HfNb2MoC4 (C2/m), (010) surface, 7.9 Å film; optPBE-vdW (remark: doubtful: it includes the strain energy of another functional's geometry); surface energy: 3.1 J/m²